Within LDA, face-centered cubic Pd (at 20 GPa) is found to have a density of states N(E) averaged over approximately E$_F$ ± 0.2 eV of 1.921 states/eV per atom and a Fermi velocity averaged over the Fermi surface of 3.278 10⁵ m/s.
Within GGA-PBE, LuNiC$_2$ (space group Amm2, No. 38) is found to have a density of states N(E) averaged over approximately E$_F$ ± 0.2 eV of 0.276 states/eV per atom and a Fermi velocity averaged over the Fermi surface of 3.942 10⁵ m/s.
Within r²SCAN, Li2PdGa (space group F-43m) is found to have a density of states N(E) averaged over approximately E$_F$ ± 0.2 eV of 0.343 states/eV per atom and a Fermi velocity averaged over the Fermi surface of 9.038 10⁵ m/s.
Within r²SCAN, TiGa (space group Pm-3m) is found to have a density of states N(E) averaged over approximately E$_F$ ± 0.2 eV of 1.088 states/eV per atom, a Fermi velocity averaged over the Fermi surface of 2.997 10⁵ m/s, an isotropically averaged Drude plasma energy of 4.925 eV and a ⟨ρλ⟩ (orientational average) of 8.001 10⁻¹⁶ Ω m².
β-brass (CuZn) was studied in GGA-PBEsol, where its density of states N(E) averaged over approximately E$_F$ ± 0.2 eV equals 0.244 states/eV per atom, its Fermi velocity averaged over the Fermi surface equals 12.89 10⁵ m/s, its isotropically averaged Drude plasma energy equals 9.752 eV and its ⟨ρλ⟩ (orientational average) equals 7.030 10⁻¹⁶ Ω m².
Within GGA-PBE, body-centered cubic Na is found to have a density of states N(E) averaged over approximately E$_F$ ± 0.2 eV of 0.457 states/eV per atom, a Fermi velocity averaged over the Fermi surface of 10.74 10⁵ m/s, an isotropically averaged Drude plasma energy of 6.051 eV and a ⟨ρλ⟩ (orientational average) of 13.92 10⁻¹⁶ Ω m². In experiments on Na (Im-3m), the plasma energy is 5.71 eV (bcc, optical).
Within r²SCAN, Pt$_2$GeSi (space group P4/mmm, No. 123) is found to have a density of states N(E) averaged over approximately E$_F$ ± 0.2 eV of 0.442 states/eV per atom, a Fermi velocity averaged over the Fermi surface of 6.975 10⁵ m/s, an isotropically averaged Drude plasma energy of 6.628 eV, an intraband plasma frequency ω$_p$ (E ∥ ab) of 6.689 eV, an intraband plasma energy for polarisation parallel to the c axis of 6.504 eV and a ⟨ρλ⟩ (orientational average) of 9.127 10⁻¹⁶ Ω m².
MoRu$_2$Al (space group Fm$\bar{3}$m, No. 225) was studied in GGA-PBEsol, where its density of states N(E) averaged over approximately E$_F$ ± 0.2 eV equals 1.120 states/eV per atom, its Fermi velocity averaged over the Fermi surface equals 2.335 10⁵ m/s, its G$_H$ equals 96.28 GPa, its Young's modulus E in the Hill approximation equals 257.8 GPa, its C11 equals 359.3 GPa and its C12 equals 219.6 GPa.
Within LDA, L12 ZnPt3 (space group Pm-3m) (remark: doubtful) is found to have a density of states N(E) averaged over approximately E$_F$ ± 0.2 eV of 0.883 states/eV per atom and a Fermi velocity averaged over the Fermi surface of 4.126 10⁵ m/s.
Within r²SCAN, MoVC$_2$ (space group P$\bar{3}$m1, No. 164) is found to have a density of states N(E) averaged over approximately E$_F$ ± 0.2 eV of 0.754 states/eV per atom, a Fermi velocity averaged over the Fermi surface of 3.016 10⁵ m/s, an isotropically averaged Drude plasma energy of 4.903 eV, an intraband plasma frequency ω$_p$ (E ∥ ab) of 4.971 eV, an intraband plasma energy for polarisation parallel to the c axis of 4.763 eV and a ⟨ρλ⟩ (orientational average) of 7.468 10⁻¹⁶ Ω m².
Within GGA-PBE, VNb2CN2 (space group P-6m2) is found to have a density of states N(E) averaged over approximately E$_F$ ± 0.2 eV of 0.432 states/eV per atom.
AlB2-type VB$_2$ (+1.5% [11$\bar{2}$0] uniaxial strain) was studied in AM05, where its density of states N(E) averaged over approximately E$_F$ ± 0.2 eV equals 0.391 states/eV per atom, its Fermi velocity averaged over the Fermi surface equals 5.009 10⁵ m/s, its isotropically averaged Drude plasma energy equals 6.123 eV, its ⟨ρλ⟩ (orientational average) equals 7.157 10⁻¹⁶ Ω m², its E$_{strain}$ equals 3.395 meV/atom and its stress along the uniaxial loading direction (positive for tension) equals 9.600 GPa.